First-principles data

When copper-site cadmium (Cd_{Cu}) in AgCu in P4/nmm (dopant: Cd, 25%) is calculated with rSCAN, the D(E) averaged from about 0.4 eV below to about 0.4 eV above E_F is 0.268 states/eV per atom.

We ran DFT-PBEsol on gold-site copper (Cu_{Au}) in TiAu4 in C2/m (1 out of 24) (remark: doubtful) and found that its D(E) averaged from about 0.4 eV below to about 0.4 eV above E_F is 0.483 states/eV per atom.

When titanium-site magnesium (Mg_{Ti}) in Ba2TiNbO6 in P4/mmm (1 out of 4) is calculated with DFT-PBE, the D(E) averaged from about 0.4 eV below to about 0.4 eV above E_F is 0.129 states/eV per atom.

When InGa6As2Sb5 in R3m is calculated with vdW-DF-cx, the D(E) averaged from about 0.4 eV below to about 0.4 eV above E_F is 0.048 states/eV per atom.

We ran DFT-PBE on CoNiPtSi6 in Imm2 and found that its D(E) averaged from about 0.4 eV below to about 0.4 eV above E_F is 0.190 states/eV per atom and its energy of mixing ΔE_mix (reference states: CoNi2Si6 and CoPt2Si6, both in space group Immm) is 12.29 meV/atom.

When ScSe in I4/mmm ((001) biaxial strain, ε_∥ = -1.6%) is calculated with DFT-r2SCAN, the D(E) averaged from about 0.4 eV below to about 0.4 eV above E_F is 0.585 states/eV per atom.

When a neutral missing neodymium atom (v_{Nd}) in NdB6 in Pm-3m (28-atom host supercell) is calculated with DFT-PBEsol (remark: doubtful), the D(E) averaged from about 0.4 eV below to about 0.4 eV above E_F is 0.725 states/eV per atom.

When Ge2Si5C5 in Cm is calculated with GFN1-xTB (tight binding), the D(E) averaged from about 0.4 eV below to about 0.4 eV above E_F is 0.175 states/eV per atom.

When Ga substituting for Si in BaAlSi in P-6m2 (25% Ga) is calculated with AM05, the D(E) averaged from about 0.4 eV below to about 0.4 eV above E_F is 0.538 states/eV per atom.

We ran DFT (LDA) on AuCdSn2 in P-3m1 (remark: doubtful: the k-mesh, or the interpolation on it, may be too coarse) and found that its D(E) averaged from about 0.4 eV below to about 0.4 eV above E_F is 0.367 states/eV per atom.

When mercury-site magnesium (Mg_{Hg}) in PtHg4 in Im-3m (dopant: Mg, 25%) is calculated with DFT (LDA), the D(E) averaged from about 0.4 eV below to about 0.4 eV above E_F is 0.169 states/eV per atom.

We ran r2SCAN+rVV10 on oxygen-site nitrogen (N_{O}) (site 1 of 12) in WRe3O12 in Pmm2 (dopant: N, 8.33%) (remark: doubtful: the average over energy may be far from the value at the Fermi level itself, and can even change the other way) and found that its D(E) averaged from about 0.4 eV below to about 0.4 eV above E_F is 0.205 states/eV per atom.